{"compound": "S at the coincidence interface of Ir(111) with two sheets of graphene", "system": "one solute atom per 0.83 nm², matched at 13:16 surface cells, rotated by 13.9°, graphene strained by -0.5% and -0.5%", "method": "RPBE+D4", "remark": "the same calculation in r2SCAN missed its lab check; an idealized interface, with no sites tried inside the graphene", "Rice–Wang ΔW_sep per solute atom (solute on the graphene fracture surface, < 0 if embrittling) [eV]": 3.65}